reaction Ru(cymene)(chd)* + O* → Ru(cyclo[CH2CHCHCHCHCH])(cymene)* + OH* on Ru(10-15), chd: 1,3-cyclohexadiene, cymene: p-cymene by optB88-vdW//rev-vdW-DF2 (remark: this method puts whole depositions too far uphill) -> reaction energy (each species adsorbed separately) -0.17 eV
bare C54-TiSi2(001), reaction [C4H9S]* + MoCl5 → Cl* + [C4H9S]MoCl4 at a full inhibitor layer of butanethiol (bound by BuSH → C4H9S* + H*; 5.1 per nm²), 1.57 nm² cell by rev-vdW-DF2//r2SCAN+rVV10 (remark: not checked against measurements; other bonds change too; the slab has a lower form) -> reaction energy (from the separated reactants to the adsorbed products) -1.47 eV, reaction energy (from the separated reactants to the separated products) -0.05 eV
bare (110) face of tungsten, reaction [C5H7O2]* + Mo(NtBu)2(NMe2)2 → NMe2* + [C5H7O2]Mo(NtBu)2(NMe2)* (Mo(NtBu)2(NMe2)2 = bis(tert-butylimido)bis(dimethylamido)molybdenum) at a full inhibitor layer of acetylacetone (enol) (bound by Hacac → C5H7O2* + ½ H2; 2.7 per nm²), less one molecule per cell,, lateral cell area: 1.48 nm² by optB88-vdW//r2SCAN+rVV10 (remark: not checked against measurements) -> reaction energy (from the separated reactants to the adsorbed products) -0.77 eV
scission of surface-bound Mo(C₂H₅)F₂ into surface-bound MoF₂ and C₂H₅ on Mo(110) by rev-vdW-DF2 (remark: this method puts whole depositions too far uphill) -> reaction energy (each species adsorbed separately) -0.72 eV